First-principles data

Q: What does ωB97X-D3(BJ) give for the gas-phase addition W((CH3)3CN)2(N(CH3)2)2 + N2H4 → W((CH3)3CNH)((CH3)3CN)(N(CH3)2)2(NH2NH)?
A: The Hirshfeld stockholder charge of the first reactant's tungsten atom is 0.65 e, the H–N interatomic distance for the bond undergoing reaction in the second reactant is 1.02 Å and the Mayer's bond order for the reacting hydrogen-nitrogen bond in the second-listed reactant is 0.99.